Calculated properties

crystal & case & functional & remark & result \\
\hline
Si–H-terminated α-cristobalite SiO2(101) (4.9 Si–H nm⁻²) & one impact of a neutral 25 eV Ar atom, perpendicular incidence, target point 0.1 Å from the highest Si, line 0.68 Å from H lying 1.3 Å above the top and 0.10 Å from Si lying at the top, substrate at 0 K, depth zero at the host's highest atom and negative above it & r2SCAN molecular dynamics & the total energy wasn't well conserved; one trajectory, not a mean & instantaneous projectile kinetic energy (t = 1.2 fs) 25.00 eV; instantaneous projectile kinetic energy (t = 7.1 fs) 24.83 eV; instantaneous projectile kinetic energy (t = 13 fs) 23.76 eV; instantaneous projectile kinetic energy (t = 19.7 fs) 20.43 eV; instantaneous projectile kinetic energy (t = 26.2 fs) 15.27 eV; instantaneous projectile kinetic energy (t = 31.6 fs) 4.90 eV \\
Br-terminated Si(100)-(2×1) (one Br per dimer atom) & one impact of a neutral 35 eV Ar atom, perpendicular impact 0.1 Å from the topmost atom (Br), trajectory 0.10 Å from Br at +2.1 Å relative to the top and 0.70 Å from Si at the top, substrate T = 0 K, depth referenced to the highest host atom, negative values above it & r2SCAN molecular dynamics & one trajectory, not a mean & instantaneous projectile kinetic energy (t = 1 fs) 35.01 eV; instantaneous projectile kinetic energy (t = 6 fs) 34.98 eV; instantaneous projectile kinetic energy (t = 11 fs) 34.33 eV; instantaneous projectile kinetic energy (t = 16.2 fs) 29.35 eV; instantaneous projectile kinetic energy (t = 23.7 fs) 1.80 eV; instantaneous projectile kinetic energy (t = 26.3 fs) 0.49 eV \\
rearranged amorphous Si3N4 with F and NH & one impact of a neutral 35 eV Ar atom, θi = 0°, b = 1.77 Å from H at +0.7 Å and 1.30 Å from N at 0 Å relative to the top, T_slab = 0 K, depth positive below the host's top atom and negative above & r2SCAN molecular dynamics & one trajectory, not a mean; a learned potential made the glass & instantaneous projectile kinetic energy (t = 30.6 fs) 7.14 eV; instantaneous projectile kinetic energy (t = 45 fs) 3.65 eV; instantaneous projectile kinetic energy (t = 78.8 fs) 2.06 eV; instantaneous projectile kinetic energy (t = 118.1 fs) 2.30 eV; instantaneous projectile kinetic energy (t = 170.9 fs) 2.66 eV; instantaneous projectile kinetic energy (t = 205.9 fs) 2.67 eV \\
uncovered (-111) face of HfO2 in the monoclinic phase & one impact of a neutral 25 eV Xe atom, incidence along the normal, b = 1.69 Å to O at the top and b = 0.10 Å to Hf at depth 0.9 Å below the top, aimed 0.1 Å from the highest Hf atom, slab at 0 K, depths referenced to the host's highest atom, positive below, negative above & r2SCAN molecular dynamics & the total energy wasn't well conserved; one trajectory, not a mean & instantaneous projectile kinetic energy (t = 1.3 fs) 25.03 eV; instantaneous projectile kinetic energy (t = 11.6 fs) 25.06 eV; instantaneous projectile kinetic energy (t = 22.3 fs) 24.99 eV; instantaneous projectile kinetic energy (t = 33 fs) 24.23 eV; instantaneous projectile kinetic energy (t = 43.8 fs) 19.35 eV; instantaneous projectile kinetic energy (t = 55.7 fs) 3.26 eV \\